Al3 As3 B5 P5 (P3m1); PBEsol; volume: 15.3 Å³/atom
Ag1 Ge2 La2 Zn1 (P-6m2); PBEsol; volume: 22.8 Å³/atom
Cs2Na2Mg4SbAs3 (I4mm), -1.2% biaxial strain in the (001) plane; r2SCAN; volume: 30.3 Å³/atom
Ca2 Ge2 Ni1 Ru1 (P-4m2); PET-OMat-S (machine-learned potential); volume: 20.0 Å³/atom
Hf3Zn (Pm-3m); r2SCAN; volume: 19.7 Å³/atom
Ge2 Sn1 (P-3m1), -1% biaxial strain in the (0001) plane; PET-OMat-S (machine-learned potential); volume: 27.6 Å³/atom
I3 Li2 Tl1 (P-4m2), at 4 GPa; PET-OMAD-S (machine-learned potential); volume: 28.0 Å³/atom
Al1 Au6 Mg1 (Fm-3m); mBEEF; volume: 16.4 Å³/atom
Ni1 Ta1 Ti1 (Fmmm); SevenNet-l3i5 (machine-learned potential); volume: 15.2 Å³/atom
Al7 Hf1 (Fm-3m); PET-OMat-S (machine-learned potential); volume: 17.1 Å³/atom
Al1 Ru1 Y1 (P-62m); PBEsol; volume: 18.4 Å³/atom
Zr2InAl (P4/mmm), +1% biaxial strain in the (100) plane; LDA; volume: 19.7 Å³/atom